{"compound": "zinc-blende GaAs", "system": "oxygen–magnesium defect pair (OAs–MgGa), charge 0, Cs symmetry, local vibrational mode: the 2nd highest of 4", "method": "RPBE at r2SCAN's lattice", "harmonic mode frequency ω (64-site supercell, Brillouin zone sampled at one point) [cm-1]": 407}
{"compound": "otherwise hydrogen-saturated 2×1 silicon (001) surface", "system": "band of the scissor of BH2 bonded to two Si (one mode per cell) at the reacting site after the step BH3(g) → BH2* + H* (at neighbouring atoms of two dimers in one row (bare Si and bare Si)), 2.4 nm² cell", "method": "rev-vdW-DF2", "remark": "the product may have lower forms", "wave number (harmonic) [cm-1]": 1062}
{"compound": "α-cristobalite SiO₂(101) with a single-silanol density of 4.9 nm⁻²", "system": "band of the O-H stretch of hydrogen-bonded OH bonded to Si (the higher in wavenumber of 2 such; one mode per cell) at the reacting site after the step Si-O-H* + HfCl4 → Si-O-HfCl3* + HCl (earlier: SiCl4 binds at O-H and loses Cl as HCl, then H2O replaces the grafted group's Cl with OH, releasing HCl (three times)), 1.6 nm² cell", "method": "PBEsol", "remark": "such values missed their lab check in r2SCAN+rVV10; the product may have lower forms", "wave number (harmonic) [cm-1]": 3244}
{"compound": "wurtzite GaN", "space_group": "P6₃mc", "system": "fluorine–silicon defect pair (Fᵢ–Si(Ga)), charge 0, Cs symmetry, local vibrational mode: the 2nd highest of 10 found about its light atoms", "method": "PBEsol at r2SCAN's lattice", "remark": "further local modes may be missing", "wave number within the harmonic approximation [cm-1]": 766}
{"compound": "clean Cu(111)", "system": "band of the bend of CH bonded to two C and Cu (mixed with the bend of CH bonded to two C and Ru; the 6th highest in wavenumber of 8 such; one mode per cell) at the reacting site after the step RuCp2 → Ru(C5H5)* + C5H5*, 0.9 nm² cell", "method": "PBEsol", "remark": "such values missed their lab check in r2SCAN+rVV10; the product may have lower forms", "wave number (harmonic) [cm-1]": 776}
{"compound": "4H-SiC", "space_group": "P63mc", "system": "Ga on Si's site next to Mg on Si's site, 4H polytype, charge -1, Cs symmetry, local vibrational mode: the highest of 3, mostly of atoms other than the defect's Mg, in a phonon gap", "method": "HSE06 at r2SCAN's lattice", "remark": "its lab check passed, but had no case like this; the ground state's spin is unsure", "wave number within the harmonic approximation [cm-1]": 710}
{"compound": "(1̄11) facet of monoclinic HfO₂ hydroxylated to 2.3 terminal and 2.3 bridging OH sites per nm²", "system": "band of the Hf-O stretch of OH bonded to Hf (one mode per cell) at the reacting site before the step O-H* + SiH3(NSi2H6) → O-SiH3* + disilazane, 1.3 nm² cell", "method": "rev-vdW-DF2", "remark": "such values missed their lab check in r2SCAN+rVV10; less sure, as it couples to atoms that were held", "wave number (harmonic) [cm-1]": 517}
{"compound": "2H-MoS₂", "space_group": "P6₃/mmc", "system": "selenium–carbon defect pair (SeS–CS), 2H polytype, at the measured lattice, charge 0, C3v symmetry, local vibrational mode: the highest of 3, 2-fold degenerate", "method": "RPBE", "wave number within the harmonic approximation [cm-1]": 620}
{"compound": "β-Si3N4", "space_group": "P63/m", "system": "P on Si's site next to interstitial O, charge 0, Cs symmetry, local vibrational mode: the 2nd highest of 3, mostly of atoms other than the defect's P and O, in a phonon gap", "method": "HSE06 at r2SCAN's lattice", "remark": "its lab check passed, but had no case like this", "wave number within the harmonic approximation [cm-1]": 839}
{"compound": "hexagonal La₂O₃", "space_group": "P3̄m1", "system": "hydrogen–germanium defect pair (Hᵢ–Ge(La)), charge +2, C1 symmetry, local vibrational mode: the 2nd highest of 3 found about its light atoms, a bend or wag of H across its bond to O", "method": "RPBE at r2SCAN's lattice", "wave number within the harmonic approximation [cm-1]": 872}
{"compound": "amorphous InGaZnO4 with 6.9 OH per nm²", "system": "band of the C-C stretch of CH3 bonded to C (mixed with the O-C stretch of CH bonded to two C and O; the lower in wavenumber of 2 such; one mode per cell) at the reacting site after the step O-AlMe(OiPr)* + H2O → O-Al(OH)(OiPr)* + CH4 (earlier: AlMe2(OiPr) monomer binds at O-H and loses Me as CH4), 1.2 nm² cell", "method": "PBEsol", "remark": "such values missed their lab check in r2SCAN+rVV10; one small patch, and a learned potential made the glass; the product may have lower forms", "wave number (harmonic) [cm-1]": 832}
{"compound": "bare Mo(110)", "system": "band of the symmetric Mo-C stretch of CH2 bonded to C and two Mo (mixed with the skeletal bend at CH2 bonded to C and three Mo; one mode per cell) at the reacting site after the step Et* → CH2=CH2* + H* (earlier: Et is adsorbed alone), 1.1 nm² cell", "method": "r2SCAN+rVV10", "remark": "such values missed their lab check in r2SCAN+rVV10; the product may have lower forms", "wave number (harmonic) [cm-1]": 488, "harmonic vibrational frequency upon H-to-D isotopic substitution [cm-1]": 443}
{"compound": "anatase TiO₂", "system": "hydrogen–vacancy defect pair (Hᵢ–V(O)), charge +1, C2v symmetry, local vibrational mode: the highest of 2", "method": "RPBE at r2SCAN's lattice", "remark": "the H fills the vacancy", "harmonic mode frequency ω (72-site supercell, Brillouin zone sampled at one point) [cm-1]": 1329}
{"compound": "diamond-cubic Ge", "space_group": "Fd-3m", "system": "C on Ge's site next to interstitial F, at the measured lattice, charge -1, C2v symmetry, local vibrational mode: the 2nd highest of 3", "method": "PBEsol", "remark": "the cell may be too small", "harmonic mode frequency ω (64-site supercell, Brillouin zone sampled at one point) [cm-1]": 538}
{"compound": "hydroxylated α-Al₂O₃(0001) (15.3 bridging OH/nm²)", "system": "band of the C-C stretch of CH bonded to two C (mixed with the bend of CH bonded to two C; the highest in wavenumber of 3 such; 2 modes per cell) at the reacting site after the step O-H* + SiPh(OMe)3 → O-SiPh(OMe)2* + MeOH, 1.4 nm² cell", "method": "PBEsol", "remark": "such values missed their lab check in r2SCAN+rVV10; the product may have lower forms", "intensity-weighted ⟨ν̃_harm⟩ [cm-1]": 1590}
{"compound": "zinc-blende SiGe", "space_group": "F-43m", "system": "B on Ge's site next to interstitial O, an ordered alloy, charge -1, Cs symmetry, local vibrational mode: the highest of 11, shared by the defect's B and O", "method": "r²SCAN", "wave number within the harmonic approximation [cm-1]": 1182, "harmonic mode frequency ω (64-site supercell, Brillouin zone sampled at one point) [cm-1]": 1191, "harmonic wavenumber after ¹⁶O → ¹⁸O isotopic substitution of the defect's oxygen [cm-1]": 1135, "harmonic LVM frequency for ¹⁰B instead of ¹¹B at the defect B site [cm-1]": 1195, "harmonic LVM frequency ω with one ³⁰Si instead of ²⁸Si at a distance of 1.59 Å from the defect O atom [cm-1]": 1179}
{"compound": "bare Ru(0001)", "system": "band of the C-H stretch of CH2 bonded to three Ru (the lower in wavenumber of 2 such; one mode per cell) at the reacting site after the step Me* → CH2* + H* (earlier: Me is adsorbed alone), 1.0 nm² cell", "method": "rev-vdW-DF2", "remark": "such values missed their lab check in r2SCAN+rVV10; the product may have lower forms", "wave number (harmonic) [cm-1]": 1947}
{"compound": "rock-salt MgO", "system": "boron–aluminum defect pair (BMg–AlMg), charge +1, Cs symmetry, local vibrational mode: the highest of 3", "method": "RPBE at r2SCAN's lattice", "remark": "its lab check passed, but had no case like this", "wave number within the harmonic approximation [cm-1]": 721}
{"compound": "AlN(101̄0) with OH and H coadsorbed one per site on all first-layer Al and N atoms respectively", "system": "band of the Al-O stretch of OH bonded to Al (mixed with the bend of OH bonded to Al; motion of the slab's own bonds; 4 modes per cell) at the reacting site before the step O-H* + MoO2Cl2 → O-MoO2Cl* + HCl, 0.9 nm² cell", "method": "rev-vdW-DF2", "intensity-weighted ⟨ν̃_harm⟩ [cm-1]": 762}
{"compound": "clean Si0.75Ge0.25(001)-2×1", "system": "band of the symmetric As-H stretch of AsH2 bonded to Si (one mode per cell) at the reacting site after the step AsH3(g) → AsH2* + H* (at the two atoms of one dimer (bare Si and bare Si)), 2.4 nm² cell", "method": "rev-vdW-DF2", "remark": "the product may have lower forms", "wave number (harmonic) [cm-1]": 2037}
{"compound": "hexagonal GeO₂", "system": "hydrogen–vacancy defect pair (Hᵢ–V(O)), charge -1, C2 symmetry, local vibrational mode: the 3rd highest of 4, mostly of atoms other than the defect's H, in a phonon gap", "method": "HSE06 at r2SCAN's lattice", "remark": "its lab check passed, but had no case like this; the structure may be metastable in r2SCAN", "wave number within the harmonic approximation [cm-1]": 420}
{"compound": "bare Rh(111)", "system": "band of the C-H stretch of CH3 bonded to N (the higher in wavenumber of 2 such; 2 modes per cell) at the reacting site after the step SiMe3(NMe2) → SiMe3* + NMe2*, 1.0 nm² cell", "method": "r2SCAN+rVV10", "remark": "such values missed their lab check in r2SCAN+rVV10; the product may have lower forms", "intensity-weighted ⟨ν̃_harm⟩ [cm-1]": 2992, "Morse estimate of the anharmonic vibrational wave number [cm-1]": 2830, "harmonic vibrational frequency upon H-to-D isotopic substitution [cm-1]": 2191}
{"compound": "monoclinic ZrO₂", "system": "niobium–carbon defect pair (NbZr–CO), charge +3, at a 3-fold site of O, C1 symmetry, local vibrational mode: the only one", "method": "HSE06 at r2SCAN's lattice", "remark": "its lab check passed, but had no case like this", "wave number within the harmonic approximation [cm-1]": 963}
{"compound": "2H-WSe₂", "system": "hydrogen–molybdenum defect pair (Hᵢ–Mo(W)), 2H polytype, at the measured lattice, charge 0, C2v symmetry, local vibrational mode: the 3rd highest of 3", "method": "r²SCAN", "wave number within the harmonic approximation [cm-1]": 857, "harmonic mode frequency ω (72-site supercell, Brillouin zone sampled at one point) [cm-1]": 866, "harmonic vibrational frequency of the deuterated defect (H → D) [cm-1]": 608}
{"compound": "O-capped TiN(111), 1 ML O at next-layer N sites, H on one O in three", "system": "band of the antisymmetric deformation of CH3 bonded to Si (6 modes per cell) at the reacting site after the step O-H* + SiMe3(NMe2) → O-SiMe3* + HNMe2, 0.9 nm² cell", "method": "rev-vdW-DF2", "remark": "such values missed their lab check in r2SCAN+rVV10; an idealized termination; the product may have lower forms", "intensity-weighted ⟨ν̃_harm⟩ [cm-1]": 1426}
{"compound": "ZrSiO4", "space_group": "I41/amd", "system": "N on O's site next to P on Si's site, charge -2, Cs symmetry, local vibrational mode: the 3rd highest of 3, in a phonon gap", "method": "r²SCAN", "remark": "its lab check passed, but had no case like this", "wave number within the harmonic approximation [cm-1]": 757, "harmonic vibrational frequency with the defect's ¹⁴N replaced by ¹⁵N [cm-1]": 750, "harmonic vibrational frequency with ¹⁸O substituted for ¹⁶O at an O site 2.56 Å from the defect N atom [cm-1]": 740}